Calculated properties

Q: What does HSE06 hybrid DFT give for silicon replacing boron complexed with the hydrogen interstitial in cubic BN?
A: The (+2/0) defect level above the top of the valence band is 2.48 eV and the (+2/0) defect level below the bottom of the conduction band is 3.32 eV.

Q: What does r2SCAN with HSE06 band edges give for a barium monovacancy in tetragonal As1 Ba1 F1 Zn1 [P4/nmm]?
A: The (0/-1) defect level above the top of the valence band is 0.04 eV, the (0/-1) defect level below the bottom of the conduction band is 0.97 eV, the (-1/-2) defect level above the top of the valence band is 0.15 eV and the (-1/-2) defect level below the bottom of the conduction band is 0.86 eV.

Q: What does HSE06 hybrid DFT give for a copper monovacancy in tetragonal ordered Ba0.5Sr0.5CuSeF [P4mm]?
A: The (0/-1) defect level above the top of the valence band is 0.10 eV and the (0/-1) defect level below the bottom of the conduction band is 2.43 eV.

Q: What does DD-RSH-CAM give for promethium replacing silver in tetragonal Ag1 Ba1 F1 S1 [P4/nmm] (remark: further charges may be stable; 4f levels left out)?
A: The (+2/+1) defect level above the top of the valence band is 2.86 eV, the (+2/+1) defect level below the bottom of the conduction band is 0.50 eV, the (+1/0) defect level above the top of the valence band is 2.92 eV and the (+1/0) defect level below the bottom of the conduction band is 0.43 eV.

Q: What does HSE06 hybrid DFT give for the oxygen self-interstitial in triclinic Na1 O3 P1 [P-1]?
A: The (+1/0) defect level above the top of the valence band is 1.39 eV, the (+1/0) defect level below the bottom of the conduction band is 5.82 eV, the (0/-1) defect level above the top of the valence band is 3.13 eV, the (0/-1) defect level below the bottom of the conduction band is 4.07 eV, the (-1/-2) defect level above the top of the valence band is 3.18 eV and the (-1/-2) defect level below the bottom of the conduction band is 4.02 eV.

Q: What does HSE06 hybrid DFT give for a strontium monovacancy in rhombohedral ordered Sr0.5Ca0.5F2 [R-3m] (remark: further charges may be stable)?
A: The (+1/0) defect level above the top of the valence band is 0.58 eV, the (+1/0) defect level below the bottom of the conduction band is 8.46 eV, the (0/-1) defect level above the top of the valence band is 1.37 eV, the (0/-1) defect level below the bottom of the conduction band is 7.66 eV, the (-1/-2) defect level above the top of the valence band is 1.85 eV and the (-1/-2) defect level below the bottom of the conduction band is 7.19 eV.

Task: estimate the r2SCAN meta-GGA result for silicon replacing germanium complexed with yttrium replacing germanium in α-quartz GeO2 (remark: Si_Ge–Y_Ge can rearrange into a lower defect).
Answer: (0/-1) defect level above the top of the valence band 1.01 eV

Q: What does r2SCAN+rVV10 with HSE06 band edges give for lithium replacing strontium in orthorhombic Ca1 P2 Sr2 [Ibam]?
A: The (+1/-1) defect level above the top of the valence band is 0.41 eV and the (+1/-1) defect level below the bottom of the conduction band is 1.55 eV.

Q: What does r2SCAN with HSE06 band edges give for a gallium monovacancy in trigonal ordered In0.25Ga0.75N [P3m1] (site 1b at 1/3 2/3 0.26)?
A: The (-2/-3) defect level above the top of the valence band is 1.83 eV and the (-2/-3) defect level below the bottom of the conduction band is 0.02 eV.

Task: estimate the PBE0 result for hafnium replacing lanthanum complexed with nitrogen replacing oxygen in hexagonal La2O3 [P-3m1].
Answer: (+3/0) defect level above the top of the valence band 2.49 eV

Q: What does HSE06 hybrid DFT give for Li on Cd's site in Cd4BeSe5 [I-4] (remark: further charges may be stable)?
A: The (+1/-1) defect level above the top of the valence band is 0.19 eV and the (+1/-1) defect level below the bottom of the conduction band is 1.78 eV.

Q: What does r2SCAN+rVV10 with HSE06 band edges give for an iodine monovacancy in trigonal I7 Nb3 Te1 [P3m1] (site 3d at 0.5 0.5 0.22)?
A: The (+1/0) defect level above the top of the valence band is 1.04 eV and the (+1/0) defect level below the bottom of the conduction band is 0.13 eV.

Task: estimate the r2SCAN meta-GGA result for fluorine replacing oxygen complexed with silicon replacing hafnium in o-HfO2 [Pca21] (remark: some electrons of F_O–Si_Hf(-3) may be the host's own; some electrons of F_O–Si_Hf(-5) may be the host's own; F_O–Si_Hf(-5) may not be converged; the host may rearrange around F_O–Si_Hf(-5)).
Answer: (-3/-5) defect level above the top of the valence band 4.83 eV

Task: estimate the r2SCAN with HSE06 band edges result for indium replacing carbon in 4H-SiC (site 2b at 1/3 2/3 0.44) (remark: further charges may be stable).
Answer: (+3/+2) defect level above the top of the valence band 0.57 eV, (+3/+2) defect level below the bottom of the conduction band 2.57 eV, (+2/+1) defect level above the top of the valence band 1.16 eV, (+2/+1) defect level below the bottom of the conduction band 1.98 eV, (+1/0) defect level above the top of the valence band 1.79 eV and (+1/0) defect level below the bottom of the conduction band 1.35 eV

Q: What does r2SCAN with HSE06 band edges give for aluminum replacing silicon in C40 WSi2 (remark: Its formation energy is below zero at every Fermi level, so either the crystal takes up this defect in bulk, or a competing phase that would limit it isn't listed)?
A: The (0/-1) defect level above the top of the valence band is 0.00 eV and the (0/-1) defect level below the bottom of the conduction band is 0.44 eV.

Task: estimate the HSE06 hybrid DFT result for an yttrium monovacancy in monoclinic Al7 N8 Y1 [Cm].
Answer: (0/-1) defect level above the top of the valence band 2.05 eV, (0/-1) defect level below the bottom of the conduction band 2.48 eV, (-1/-2) defect level above the top of the valence band 2.37 eV, (-1/-2) defect level below the bottom of the conduction band 2.16 eV, (-2/-3) defect level above the top of the valence band 2.91 eV and (-2/-3) defect level below the bottom of the conduction band 1.62 eV

Task: estimate the HSE06 hybrid DFT result for an oxygen monovacancy in hexagonal Ba4 Nb2 O9 [P63/m] (site 12i at 0.11 0.36 0.61).
Answer: (+2/+1) defect level above the top of the valence band 3.59 eV, (+2/+1) defect level below the bottom of the conduction band 1.57 eV, (+1/0) defect level above the top of the valence band 3.62 eV, (+1/0) defect level below the bottom of the conduction band 1.54 eV, (0/-1) defect level above the top of the valence band 4.52 eV and (0/-1) defect level below the bottom of the conduction band 0.63 eV

Q: What does DD-RSH-CAM give for F vacancy in BaZnGaF7 [P21/c] (site 4e at 0.02 0.52 0.73) (remark: further charges may be stable)?
A: The (+1/-1) defect level above the top of the valence band is 8.69 eV and the (+1/-1) defect level below the bottom of the conduction band is 2.90 eV.

Task: estimate the HSE06 hybrid DFT result for Nb on Mo's site in Cs5BiMo4O16 [C2/c] (site 8f at 0.21 0.31 0.64).
Answer: (+2/+1) defect level above the top of the valence band 0.83 eV, (+2/+1) defect level below the bottom of the conduction band 4.04 eV, (+1/-1) defect level above the top of the valence band 1.38 eV and (+1/-1) defect level below the bottom of the conduction band 3.49 eV

Task: estimate the r2SCAN meta-GGA result for titanium replacing zirconium complexed with a zirconium monovacancy in monoclinic ZrO2 [P21/c] (remark: the host may rearrange around Ti_Zr–v_Zr(-2); Ti_Zr–v_Zr can rearrange into a lower defect).
Answer: (-2/-4) defect level above the top of the valence band 1.20 eV

Q: What does r2SCAN with HSE06 band edges give for Sr vacancy in tetragonal SrSnO3 [I4/mcm]?
A: The (-1/-2) defect level above the top of the valence band is 1.28 eV and the (-1/-2) defect level below the bottom of the conduction band is 2.20 eV.

Task: estimate the r2SCAN with HSE06 band edges result for zinc replacing gallium in Ga1 P1.
Answer: (0/-1) defect level above the top of the valence band 0.06 eV and (0/-1) defect level below the bottom of the conduction band 2.21 eV
Experiment gives Ga1 P1 (F-43m) a defect level above the valence band of 70 meV (for Zn, acceptor, isolated, approximate) and a defect level above the valence band of 0.07 eV (for Zn, acceptor, approximate).

Q: What does r2SCAN with HSE06 band edges give for a copper monovacancy in trigonal Cu1 S2 Sc1 [P3m1]?
A: The (0/-1) defect level above the top of the valence band is 0.03 eV and the (0/-1) defect level below the bottom of the conduction band is 1.86 eV.

Q: What does HSE06 hybrid DFT give for a selenium monovacancy in monoclinic Ag1 Al1 S1 Se1 [Cc]?
A: The (+2/0) defect level above the top of the valence band is 0.98 eV, the (+2/0) defect level below the bottom of the conduction band is 1.70 eV, the (0/-1) defect level above the top of the valence band is 2.22 eV and the (0/-1) defect level below the bottom of the conduction band is 0.46 eV.